Calculated properties

1. rhodium silicide (RhSi) [Pnma], 0.2 atomic percent excess rhodium: r2SCAN + transition-state theory with r2SCAN vibrations (remark: this method missed its lab check on diffusion in compounds; a lower path may exist) Arrhenius activation energy at 300 °C of the net-transport (not tracer) diffusivity of Rh (along c) 1.51 eV, log10 of the net-transport (not tracer) diffusivity of Rh in cm²/s at 100 °C (along c) -26.5, log10 of the net-transport (not tracer) diffusivity of Rh in cm²/s at 300 °C (along c) -19.4, log10 of the net-transport (not tracer) diffusivity of Rh in cm²/s at 400 °C (along c) -17.4, prefactor of the net-transport (not tracer) diffusivity of Rh (along c) 8e-07 cm²/s, activation volume of the net-transport (not tracer) diffusivity of Rh (along c) 0.63 atomic volumes
2. rhodium silicide (Rh₂Si) [Pnma], 0.2 atomic percent excess silicon: PBEsol + transition-state theory with r2SCAN vibrations (remark: the same calculation in r2SCAN missed its lab check on diffusion in compounds; a lower path may exist) Arrhenius activation energy at 300 °C of the net-transport (not tracer) diffusivity of Rh (along c) 1.68 eV, log10 of the net-transport (not tracer) diffusivity of Rh in cm²/s at 100 °C (along c) -27.9, log10 of the net-transport (not tracer) diffusivity of Rh in cm²/s at 300 °C (along c) -19.9, log10 of the net-transport (not tracer) diffusivity of Rh in cm²/s at 400 °C (along c) -17.7